DFT results

Bi2LaO4Te in P4/mmm, no. 123 by r2SCAN -> shear modulus 27.8 GPa, E-modulus 72.2 GPa, Poisson's ratio 0.30, mass per unit volume 7.74 g/cm³, modulus of hydrostatic compression 54.9 GPa, universal anisotropy index A^U 1.7
Fe2Pd3 in Cmcm by r2SCAN -> shear modulus 43.2 GPa, E-modulus 119 GPa, Poisson's ratio 0.38, mass per unit volume 10.1 g/cm³, modulus of hydrostatic compression 170 GPa, universal anisotropy index A^U 2.9
VCsO3 in Pbcm, no. 57 by r2SCAN -> shear modulus 13.2 GPa, E-modulus 33.5 GPa, Poisson's ratio 0.27, mass per unit volume 3.96 g/cm³, modulus of hydrostatic compression 22.2 GPa, universal anisotropy index A^U 1.2; vs experimental value: bulk modulus = 62.9 GPa (single crystal, linear P-V fit, diamond-anvil single-crystal XRD)
MgPd7Te2 in I4/mmm by r2SCAN -> shear modulus 37.1 GPa, E-modulus 101 GPa, Poisson's ratio 0.37, mass per unit volume 9.52 g/cm³, modulus of hydrostatic compression 127 GPa, universal anisotropy index A^U 1.3
In6Y5La in Immm, no. 71 by r2SCAN -> shear modulus 21.6 GPa, E-modulus 57.7 GPa, Poisson's ratio 0.34, mass per unit volume 6.47 g/cm³, modulus of hydrostatic compression 59.2 GPa, universal anisotropy index A^U 7.0
infinite-layer CuSrO2 in P4/mmm, no. 123 by r2SCAN -> shear modulus 74.4 GPa, E-modulus 186 GPa, Poisson's ratio 0.25, mass per unit volume 5.78 g/cm³, modulus of hydrostatic compression 119 GPa, universal anisotropy index A^U 0.61; vs experimental value: CuSrO2 (Cmcm): density = 5.32 g/cm³ (single crystal, X-ray density)
CoHfYAs2 in P6_3mc, no. 186 by r2SCAN -> shear modulus 73.7 GPa, E-modulus 184 GPa, Poisson's ratio 0.25, mass per unit volume 8.45 g/cm³, modulus of hydrostatic compression 120 GPa, universal anisotropy index A^U 0.10
Ru4CeB4 in I4_1/acd, no. 142 by r2SCAN -> shear modulus 136 GPa, E-modulus 347 GPa, Poisson's ratio 0.28, mass per unit volume 9.27 g/cm³, modulus of hydrostatic compression 261 GPa, universal anisotropy index A^U 0.06
Mg3In2Al in Cmmm by r2SCAN -> shear modulus 24.9 GPa, E-modulus 64.3 GPa, Poisson's ratio 0.29, mass per unit volume 4.27 g/cm³, modulus of hydrostatic compression 51.1 GPa, universal anisotropy index A^U 0.19
Sn3Ni12V in P4/mmm, no. 123 by r2SCAN -> shear modulus 92.7 GPa, E-modulus 240 GPa, Poisson's ratio 0.30, mass per unit volume 9.52 g/cm³, modulus of hydrostatic compression 197 GPa, universal anisotropy index A^U 0.31
Ga3Cu4MgY2 in P-4m2, no. 115 by r2SCAN -> shear modulus 28.1 GPa, E-modulus 76.6 GPa, Poisson's ratio 0.36, mass per unit volume 6.35 g/cm³, modulus of hydrostatic compression 91.9 GPa, universal anisotropy index A^U 0.69
MgCaP in I4/mmm, no. 139 by r2SCAN -> shear modulus 48.4 GPa, E-modulus 114 GPa, Poisson's ratio 0.18, mass per unit volume 2.49 g/cm³, modulus of hydrostatic compression 59.7 GPa, universal anisotropy index A^U 0.26